Computed values

With HISS, we obtain for an O vacancy near the interface of amorphous HfO2 on amorphous In2O3 (0.3 Å into the amorphous In2O3 from interface 2, at a site bonded to 2 Hf + 2 In, Fermi level at the VBM of amorphous In2O3, against O2 molecules) (remark: one site in one model; the defect moves or rebonds away from this site; not converged with the cell's size; a lower structure may be missing; not checked against measurements) an E_form(q = +2) of -3.46 eV.